{"formula": "stepped 4H-SiC(0001̄) surface with bilayer steps, H-terminated except at the reaction site", "case": "reaction SiCl3CH3(g) → SiCl2CH3* + Cl* (dissociative adsorption) at two neighbouring atoms of a step's edge (bare Si and bare Si), slab model with a 2.62 nm² lateral cell", "xc": "transition-state theory on HSE06-D3(BJ)//r²SCAN+rVV10", "remark": "r2SCAN+rVV10 missed its lab check on barriers; a barrierless path may exist; a higher saddle may lie on the way; a spin crossing wasn't calculated; a structure isn't fully relaxed; its electronic state is in doubt", "log10 of the gas-surface reaction rate in s⁻¹ per free site at a reactant gas pressure of 1 Torr and 1100 °C": 2.5, "log10 of the gas-surface reaction rate in s⁻¹ per free site at a reactant gas pressure of 1 Torr and 1350 °C": 2.5, "log10 of the gas-surface reaction rate in s⁻¹ per free site at a reactant gas pressure of 1 Torr and 1600 °C": 2.5}
{"formula": "gaseous InI2", "case": "name: indium diiodide", "xc": "CCSD(T)//ωB97X-D3(BJ)", "remark": "not checked against measurements; probably a little low, as the bonds to iodine come out too short", "VEA [eV]": 2.63, "first VDE of the corresponding monoanion [eV]": 3.49}
{"formula": "Ru(CO)₄* → Ru(CO)₃* + CO* on Ru(0001)", "xc": "harmonic transition-state theory on RPBE//rev-vdW-DF2", "remark": "it probably has a faster way to split; an earlier saddle may be higher", "base-10 logarithm of the forward reaction rate constant in s⁻¹ at 200 °C": 13.0, "base-10 logarithm of the forward reaction rate constant in s⁻¹ at 300 °C": 13.1, "base-10 logarithm of the forward reaction rate constant in s⁻¹ at 400 °C": 13.1, "log10 of the reverse rate coefficient in s⁻¹ per surface site at 300 °C, for unit coverages of the reacting species": 6.1, "log10 of the reaction probability per incident gas molecule at 300 °C": 0.0}
{"formula": "O-deficient, Ca-doped monoclinic HfO₂ (P21/c), 3.12% of cation sites holding Ca and 1.56% of O sites empty for charge neutrality", "case": "film constrained in plane to the (111) net of the polar phase, biaxially strained by -1%, own lowest-energy orientation, alloy modeled by one Hf₃₁CaO₆₃ SQS", "xc": "r2SCAN meta-GGA", "remark": "not checked against measurements; the monoclinic phase is strongly distorted", "energy difference from the polar Pca2_1 film, E − E_film(Pca2_1) [meV per formula unit]": 15.8}
{"formula": "amorphous InGaZnO4", "case": "O atom (bonded to 2 In and 2 Zn; 3.52 Å from the defect) at an O vacancy holding one H (charge +1; as H on metal; the missing O was bonded to 2 In, 1 Ga and 1 Zn; nearest metals Ga at 1.7 Å, In at 2.4 Å, Zn at 2.6 Å, In at 2.8 Å and Zn at 3.2 Å)", "xc": "r2SCAN meta-GGA", "remark": "not checked against measurements; a learned potential made the glass; without the cell's charged background, about 0.2 eV higher per unit of positive charge; with the core hole its sign may differ", "O 1s binding energy shift without final-state effects, relative to the O average in the defect-free film [eV]": -0.10, "initial-state ΔBE(O 1s) vs. the same atom without the defect [eV]": 0.14}
{"formula": "amorphous indium zinc oxide with an atomic In:Zn ratio of 1:1", "case": "Zn atom (bonded to 4 O at 1.90 to 2.01 Å), quenched, defect-free, sample ID 4", "xc": "HSE06 on r²SCAN geometries", "remark": "such values missed their lab check; a learned potential made the glass", "C_Q (e²qQ/h) of ⁶⁷Zn [MHz]": 25.3}
{"formula": "Mg:Hf₀.₅Zr₀.₅O₂ in the antipolar Pbca phase, 3.12 cation% Mg, with compensating V_O on 1.56% of O sites", "case": "film constrained in plane to the (001) net of the polar phase, biaxially strained by -3%, own lowest-energy orientation, alloy modeled by one Zr₁₆Hf₁₅MgO₆₃ SQS", "xc": "r²SCAN+rVV10", "remark": "not checked against measurements", "shortest axis of the pseudocubic unit cell [Å]": 4.887, "intermediate axis length of the pseudocubic unit cell [Å]": 5.084, "longest cell edge in the pseudocubic setting [Å]": 5.282}
{"formula": "the gas-phase reaction SnH3(OiPr) → SnH2(OiPr) + H", "xc": "a collision-limit estimate on ωB97M-V//PBE0-D3(BJ)", "remark": "not checked against measurements", "log10 of an upper bound on the high-pressure rate constant in s⁻¹ at 200 °C": -17.3, "log10 of an upper bound on the high-pressure rate constant in s⁻¹ at 300 °C": -11.3, "log10 of an upper bound on the high-pressure rate constant in s⁻¹ at 400 °C": -7.1}
{"formula": "amorphous Si₃N₄ with 4.3×10¹⁴ cm⁻² NH₂ and 4.3×10¹⁴ cm⁻² NH", "case": "Hf(NO3)4 adsorbed on a full inhibitor layer of acetic acid (bound by AcOH + NH2* → C2H3O2* + NH3; 4.3 per nm²), 1.16 nm² of surface per supercell", "xc": "rev-vdW-DF2//r²SCAN+rVV10", "remark": "not checked against measurements; one patch of a glass that a learned potential made; the slab has a lower form", "adsorption energy of the intact molecule, negative when bound [eV]": -1.10}
{"formula": "reaction SnH₃(SiH₃)(g) + e⁻ → SnH₂(SiH₃)⁻(g) + H(g)", "xc": "CCSD(T)//ωB97X-D3(BJ)", "remark": "not checked against measurements", "reaction threshold energy from thermochemistry at 0 K [eV]": 0.97}
{"formula": "free pair of neutral boron and rubidium atoms", "case": "lowest electronic state found, unrestricted calculation", "xc": "scalar-relativistic r²SCAN", "total spin squared ⟨S²⟩ at an interatomic distance of 0.4 Å": 2.00, "total spin squared ⟨S²⟩ at an interatomic distance of 0.45 Å": 2.00, "total spin squared ⟨S²⟩ at an interatomic distance of 0.5 Å": 2.01, "total spin squared ⟨S²⟩ at an interatomic distance of 0.6 Å": 2.01, "total spin squared ⟨S²⟩ at an interatomic distance of 0.7 Å": 2.01, "total spin squared ⟨S²⟩ at an interatomic distance of 0.8 Å": 2.01}
{"formula": "amorphous In-Ga-Zn-O (In:Ga:Zn = 5:1:6)", "case": "Zn atom (bonded to 4 O; 3.28 Å from the defect) at an O vacancy holding two H (charge 0; as two H on metals; the missing O was bonded to 1 In, 1 Ga and 1 Zn; nearest metals Zn at 1.9 Å, Ga at 1.9 Å, In at 2.3 Å, Zn at 3.4 Å and Zn at 3.5 Å)", "xc": "r2SCAN meta-GGA", "remark": "such values missed their lab check; a learned potential made the glass", "C_Q (e²qQ/h) of ⁶⁷Zn [MHz]": 40.7, "asymmetry parameter η of the electric field gradient tensor": 0.57}
{"formula": "m-ZrO₂ (1̄11) slab in vacuum (P21/c, 5 cation layers)", "case": "relaxed in-plane lattice parameters, as-cut surface areas, clean surfaces", "xc": "r²SCAN on r²SCAN+rVV10 geometries", "remark": "not checked against measurements", "specific surface energy (mean of both faces) [J/m^2]": 1.12, "ΔE vs. bulk monoclinic (P21/c) [meV per cation]": 311.4, "vacuum-level difference ΔE_vac between the two sides (absolute value) [eV]": 0.00}
{"formula": "NO/Si(100)-(2×1)-F (one F bonded to each dimer atom)", "case": "associative (non-dissociative) adsorption at 0.85 nm⁻²", "xc": "r²SCAN+rVV10", "remark": "at best metastable, as a reacted form is lower in r2SCAN+rVV10", "E_def,surf [eV]": 0.01, "adsorbate contribution to the deformation energy [eV]": 0.00, "interaction term of the adsorption energy, with adsorbate and surface in their deformed geometries [eV]": -0.31, "non-local dispersion part of the adsorption energy [eV]": -0.14, "zero-point vibrational energy difference upon adsorption [eV]": 0.03, "highest harmonic ν̃ of the adsorbate [1/cm]": 1929}
{"formula": "amorphous Al2O3 with 7.2 F per nm²", "case": "HfCl4 adsorbed, 1.11 nm² cell", "xc": "transition-state theory on HSE06-D3(BJ)//r²SCAN+rVV10", "remark": "not checked against measurements; includes a rearrangement of the surface; one patch of a glass that a learned potential made; the slab has a lower form", "molecular desorption activation energy from the local Arrhenius slope at 250 °C [eV]": 1.57, "log10 of the rate coefficient for molecular desorption in s⁻¹ at 150 °C": -0.8, "log10 of the rate coefficient for molecular desorption in s⁻¹ at 250 °C": 2.8, "log10 of the rate coefficient for molecular desorption in s⁻¹ at 350 °C": 5.2, "log10 of the rate coefficient for molecular desorption in s⁻¹ at 450 °C": 6.9}
{"formula": "a free-standing (010) film of 6 cation layers cut from polar orthorhombic (Pca21) HfO2", "case": "polar axis c, with 3 H2O taken up on each face per 26 Å² cell", "xc": "r²SCAN+rVV10", "remark": "not checked against measurements; some molecules are loosely bound and turn easily; sensitive to the arrangement of H", "mean Bader charge of H2O bound to no cations (at the face with the lower vacuum level) [e]": 0.00}
{"formula": "diamond(100) slab with O surface coverage of 23.7 atoms per square nanometre, built from the bare (2×1) surface with symmetric dimers", "case": "periodic surface cell, 1.01 nm² in area", "xc": "RPBE//r²SCAN+rVV10", "remark": "a rebuilt layer, which a real surface needn't reach; r2SCAN+rVV10 missed its lab check on level shifts; r2SCAN+rVV10's magnetism here may be an artefact", "vacuum level shift relative to the unmodified surface, referenced to the electrostatic potential deep in the slab [eV]": 3.13}
{"formula": "oxygen-deficient Al-doped rutile TiO₂ (2 Ti-site Al and 1 O vacancy in 8 f.u.)", "case": "most stable configuration found, (001)-oriented film, -2% in-plane biaxial strain, Cm symmetry, axes of the ideal rutile cell, a ≤ b", "xc": "PBEsol on r²SCAN+rVV10 geometries", "remark": "not checked against measurements", "site-averaged aa component of the Al Born effective charge tensor [e]": 3.45, "mean aluminum dynamical effective charge along the b axis [e]": 3.45, "avg. Al Born effective charge (BEC, cc component) [e]": 3.48, "site-averaged aa component of the Ti Born effective charge tensor [e]": 5.38, "mean titanium dynamical effective charge along the b axis [e]": 5.38, "avg. Ti Born effective charge (BEC, cc component) [e]": 6.38}
{"formula": "parallel-stacked MoSe₂-on-WSe₂ heterobilayer in the AbA CaC configuration", "case": "sites lettered from the bottom, anions in capitals, strained to a common lattice, in an applied vertical field D/ε0, positive upward, atoms held fixed, steps are vacuum above minus below, without the applied field's own drop", "xc": "DFT-LDA", "remark": "not checked against measurements", "potential step at an applied field of 2 V/nm [mV]": 2271.3}
{"formula": "a-TiO₂", "case": "one H2O molecule, static structure, most stable location in one simulation box, center-to-nearest-atom distance in undisturbed glass: 2.18 Å, shortest contact: H···O 1.60 Å", "xc": "r²SCAN+rVV10", "remark": "a learned potential made the glass; for the intact gas, which may also react with the glass", "highest harmonic frequency of the guest (host atoms fixed) [1/cm]": 3240, "2nd highest harmonic frequency of the guest (host atoms fixed) [1/cm]": 3150, "ω_harm of the guest (3rd highest mode, fixed host) [1/cm]": 1630, "4th highest harmonic frequency of the guest (host atoms fixed) [1/cm]": 810, "5th highest harmonic frequency of the guest (host atoms fixed) [1/cm]": 790, "6th highest harmonic frequency of the guest (host atoms fixed) [1/cm]": 650}
{"formula": "hydroxylated α-cristobalite SiO₂(101) (single silanols, 4.9 OH/nm²)", "case": "C atom (in C3H7AlO; bonded to H, O and 2 C) of the adsorbed product of the step O-AlMe(OiPr)* + H → O-Al(OiPr)* + CH4 (earlier: AlMe2(OiPr) monomer binds at O-H and loses Me as CH4), adsorbed at a surface density of 0.61 × 10¹⁴ per cm²", "xc": "r²SCAN ΔSCF on r²SCAN+rVV10 geometries", "remark": "its lab check passed, but had no case like this; the product may have lower forms", "C 1s XPS binding energy referred to the vacuum level of the surface before adsorption and calibrated to a single measured peak [eV]": 291.75}
{"formula": "bond scission in a free SiH₂(NSi₂H₆) molecule to form SiH₂ and NSi₂H₆", "xc": "PBE0-D3(BJ)//ωB97X-D3(BJ)", "remark": "not checked against measurements", "bond cleavage energy at 0 K [eV]": 3.81}
{"formula": "cubic Rh₂LiGe", "sg": "Fm3̄m", "case": "structure optimized with r2SCAN", "xc": "r²SCAN + SOC + Boltzmann transport with a constant mean free path", "remark": "the same calculation in r2SCAN missed its lab check", "low-field Hall coefficient R_0 at T = 295 K [×10⁻¹⁰ m³/C]": 3.00}
{"formula": "reaction Hf(N(CH3)2)(NH3)* → Hf(HN(CH3)2)(NH2)* on Hf/N-terminated HfN(100)", "xc": "rev-vdW-DF2", "remark": "this method puts whole depositions too far uphill; the program warned about an electronic state", "energy change of the surface reaction, each species adsorbed on its own [eV]": -0.10}
{"formula": "the gas-phase dissociative electron attachment e⁻ + TiCpMe → TiMe⁻ + Cp", "xc": "ωB97M-V//ωB97X-D3(BJ)", "remark": "not checked against measurements", "reaction threshold energy from thermochemistry at 0 K [eV]": 3.58}
{"formula": "the gas-phase dissociative ionization e⁻ + BrF3 → BrF2⁺ + F + 2 e⁻", "xc": "PBE0-D3(BJ)//ωB97X-D3(BJ)", "remark": "not checked against measurements", "reaction threshold energy from thermochemistry at 0 K [eV]": 12.89}
{"formula": "amorphous indium gallium oxide with an atomic In:Ga ratio of 1:1", "case": "O atom (bonded to 4 In at 2.09 to 2.31 Å), quenched, defect-free, sample ID 3", "xc": "r²SCAN with semicore states", "remark": "such values missed their lab check; a learned potential made the glass; the sign means little, as η is near 1", "¹⁷O NMR quadrupolar coupling parameter C_Q [MHz]": 3.05}
{"formula": "C₂H₄⁺ + ZnCl₂ + 2e⁻ fragmentation channel of gas-phase ZnCl₂(C₂H₄) under electron impact", "xc": "r²SCAN-D4//ωB97X-D3(BJ)", "remark": "not checked against measurements", "reaction threshold energy from thermochemistry at 0 K [eV]": 10.54}
{"formula": "aqueous conversion of [Cu(C5H7O2)(OH)(H2O)2] (square pyramidal, doublet, ligand bound by 2 carbonyl O) to [Cu(C5H7O2)(OH)(H2O)] (square planar, doublet, ligand bound by 2 carbonyl O)", "case": "balanced by liquid water; ligand, in any protonation state: acetylacetonate", "xc": "ωB97M-V/SMD//B3LYP-D4 with no outer waters", "remark": "not checked against measurements", "ΔG° at 25 °C [kJ/mol]": -3.4}
{"formula": "Cu (111), bare", "case": "reaction MoCl5 → MoCl4* + Cl* at a full inhibitor layer of acetic acid (bound by AcOH → C2H3O2* + ½ H2; 6.7 per nm²), 10 Pa gas pressure, 1.48 nm² cell", "xc": "transition-state theory on optB88-vdW//r²SCAN+rVV10", "remark": "not checked against measurements; the adsorbed precursor is ionized, so this holds only at about one per cell; the inhibitors move aside, over an unknown barrier; with estimated vibrations", "activation energy of the reaction from the adsorbed state, from the local Arrhenius slope at 400 °C [eV]": 1.38, "log k (base 10, k in s⁻¹) for the surface reaction from the adsorbed state at 400 °C": 2.0, "log10 of the forward rate per site in s⁻¹ at 400 °C, ignoring the reverse reaction": -3.0}
{"formula": "orthorhombic GaNi₂Y₂", "sg": "Immm", "case": "r²SCAN geometry, a < b < c setting", "xc": "r2SCAN meta-GGA", "product of bulk resistivity and electron mean free path for current along a, with constant mean free path [×10⁻¹⁶ Ω m²]": 10.5, "(ρ₀λ)_b, constant mean free path [×10⁻¹⁶ Ω m²]": 26.7, "product of bulk resistivity and electron mean free path for current along c, with constant mean free path [×10⁻¹⁶ Ω m²]": 13.7, "ρ_0λ from the directionally averaged conductivity in the constant-mean-free-path approximation [×10⁻¹⁶ Ω m²]": 14.6}
{"formula": "gaseous WMe3", "case": "name: trimethyltungsten", "xc": "ωB97M-V without VV10//ωB97X-D3(BJ)", "remark": "not checked against measurements", "orientationally averaged static electronic polarizability [Å3]": 13.4}